First-principles data

With r2SCAN+rVV10, we obtain for Mn5CuTe8 (No. 216) an avg. Bader charge (Cu) of 0.24 e, an avg. Bader charge (Mn) of 0.95 e and an avg. Bader charge (Te) of -0.62 e.

With r2SCAN+rVV10, we obtain for C12H19NO7 (No. 4) a ΔH_f of -0.42 eV atom⁻¹.